harmonic transition-state theory on optB88-vdW//rev-vdW-DF2 run on *MoO2F2 → *MoOF2 + *O on Mo(110) predosed with hydrogen to 10.7 atoms nm⁻², 1.12 nm² cell (remark: the same calculation in rev-vdW-DF2 missed its lab check on clean surfaces' barriers; only an estimate, as no saddle converged; may be too fast, as any rise to the separated fragments isn't counted) finished: log10 of the forward rate coefficient in s⁻¹ at 200 °C = 9.2, log10 of the forward rate coefficient in s⁻¹ at 300 °C = 9.8, log10 of the forward rate coefficient in s⁻¹ at 400 °C = 10.3, log10 of the reactive sticking coefficient at 300 °C, neglecting site blocking by the layer = 0.0
harmonic transition-state theory on r2SCAN+rVV10//rev-vdW-DF2 run on cleavage of iodine from surface-bound AlFI2, with AlFI and I both staying adsorbed, on Al3Ta(110) terminated by aluminum (remark: the same calculation in rev-vdW-DF2 missed its lab check on barriers) finished: log10 of the forward rate coefficient in s⁻¹ at 200 °C = 6.7, log10 of the forward rate coefficient in s⁻¹ at 300 °C = 7.7, log10 of the forward rate coefficient in s⁻¹ at 400 °C = 8.4, base-10 logarithm of the per-site reverse rate constant in s⁻¹ at 300 °C and unit coverages = 12.2, log10 of the probability of reaction per surface impingement from the gas at 300 °C = 0.0
harmonic transition-state theory on RPBE//rev-vdW-DF2 run on CH3C(CH2)CC(CH2)CH3* → CH3C(CH)CC(CH2)CH3* + H* on Ru(10-11) finished: log10 of the forward rate coefficient in s⁻¹ at 200 °C = 11.3, log10 of the forward rate coefficient in s⁻¹ at 300 °C = 11.7, log10 of the forward rate coefficient in s⁻¹ at 400 °C = 11.9, base-10 logarithm of the per-site reverse rate constant in s⁻¹ at 300 °C and unit coverages = 7.2
harmonic transition-state theory on RPBE//rev-vdW-DF2 run on scission of surface-bound CH2C(O)O into surface-bound CH2 and CO2 on Ni(111) finished: log10 of the forward rate coefficient in s⁻¹ at 200 °C = 8.2, log10 of the forward rate coefficient in s⁻¹ at 300 °C = 9.2, log10 of the forward rate coefficient in s⁻¹ at 400 °C = 9.8, base-10 logarithm of the per-site reverse rate constant in s⁻¹ at 300 °C and unit coverages = 0.9
harmonic transition-state theory on optB88-vdW//rev-vdW-DF2 run on the reaction Rh(CH2CHCH)(CO)2* → Rh(CO)2* + CH2CHCH* on Rh(111) precovered with 9.9 O per nm², 1.01 nm² cell (remark: the same calculation in rev-vdW-DF2 missed its lab check on clean surfaces' barriers; the layer rearranges into a higher form than its reference, and a lower one may exist; the search may have missed a lower arrangement of the layer) finished: log10 of the forward rate coefficient in s⁻¹ at 200 °C = -0.4, log10 of the forward rate coefficient in s⁻¹ at 300 °C = 2.1, log10 of the forward rate coefficient in s⁻¹ at 400 °C = 4.0, base-10 logarithm of the per-site reverse rate constant in s⁻¹ at 300 °C and unit coverages = 0.8
harmonic transition-state theory on r2SCAN+rVV10//rev-vdW-DF2 run on the reaction AlH(CH3)2Cl* → Al(CH3)2Cl* + H* on Al/Rh-terminated RhAl(110) (remark: the same calculation in rev-vdW-DF2 missed its lab check on barriers; a bond is so stretched that an adsorbate may be little more than its pieces) finished: log10 of the forward rate coefficient in s⁻¹ at 200 °C = 12.7, log10 of the forward rate coefficient in s⁻¹ at 300 °C = 12.7, log10 of the forward rate coefficient in s⁻¹ at 400 °C = 12.8
harmonic transition-state theory on rev-vdW-DF2 run on reaction TiCpCl2* + AlH(CH3)2Cl* → TiHCpCl2* + Al(CH3)2Cl* on Al-terminated Al3Ti(110) (remark: this method missed its lab check on barriers; a much lower path may exist) finished: lg(k_f/s⁻¹) at 200 °C, site-normalised, unit coverages = 0.7, lg(k_f/s⁻¹) at 300 °C, site-normalised, unit coverages = 2.9, lg(k_f/s⁻¹) at 400 °C, site-normalised, unit coverages = 4.4
harmonic transition-state theory on RPBE//rev-vdW-DF2 run on reaction H2O* + O* → 2 OH* on Si-terminated tetragonal MoSi2(112) precovered with 14.5 O per nm², 1.24 nm² cell (remark: the surface itself rearranges; the layer has a lower arrangement that the search missed; the layer rearranges into a lower form than its reference; may include a further rebuilding of the surface) finished: lg(k_f/s⁻¹) at 200 °C, site-normalised, unit coverages = 13.0, lg(k_f/s⁻¹) at 300 °C, site-normalised, unit coverages = 13.1, lg(k_f/s⁻¹) at 400 °C, site-normalised, unit coverages = 13.1
harmonic transition-state theory on r2SCAN+rVV10//rev-vdW-DF2 run on AlH3* + ScI3* → AlH3I* + ScI2* on Al3Sc(111) (Al/Sc termination) (remark: the same calculation in rev-vdW-DF2 missed its lab check on barriers; the barrier may be too low, as DFT didn't follow the whole path) finished: lg(k_f/s⁻¹) at 200 °C, site-normalised, unit coverages = -3.7, lg(k_f/s⁻¹) at 300 °C, site-normalised, unit coverages = -1.0, lg(k_f/s⁻¹) at 400 °C, site-normalised, unit coverages = 1.0
harmonic transition-state theory on rev-vdW-DF2 run on reaction Co(acac)3* → Co(CH3C(O)CHC(CH2)O)(acac)2* + H* on Co/Si-terminated CoSi(100), acac: acetylacetonate (remark: this method missed its lab check on barriers) finished: log10 of the forward rate coefficient in s⁻¹ at 200 °C = 5.4, log10 of the forward rate coefficient in s⁻¹ at 300 °C = 6.5, log10 of the forward rate coefficient in s⁻¹ at 400 °C = 7.3, base-10 logarithm of the per-site reverse rate constant in s⁻¹ at 300 °C and unit coverages = -3.8, log10 of the probability of reaction per surface impingement from the gas at 300 °C = 0.0
harmonic transition-state theory on r2SCAN+rVV10//rev-vdW-DF2 run on SiCl2CH2CHCH2* → CH2CHCH2* + SiCl2* on Ni-terminated δ-Ni2Si(100) (b < a < c) (remark: the same calculation in rev-vdW-DF2 missed its lab check on barriers) finished: log10 of the forward rate coefficient in s⁻¹ at 200 °C = 1.7, log10 of the forward rate coefficient in s⁻¹ at 300 °C = 3.5, log10 of the forward rate coefficient in s⁻¹ at 400 °C = 4.9, base-10 logarithm of the per-site reverse rate constant in s⁻¹ at 300 °C and unit coverages = 5.0
harmonic transition-state theory on RPBE//rev-vdW-DF2 run on cleavage of oxygen from surface-bound HCHO, with CH2 and O both staying adsorbed, on RuAl(100) terminated by aluminum finished: log10 of the forward rate coefficient in s⁻¹ at 200 °C = 3.4, log10 of the forward rate coefficient in s⁻¹ at 300 °C = 5.1, log10 of the forward rate coefficient in s⁻¹ at 400 °C = 6.3, base-10 logarithm of the per-site reverse rate constant in s⁻¹ at 300 °C and unit coverages = 0.8, log10 of the probability of reaction per surface impingement from the gas at 300 °C = -0.2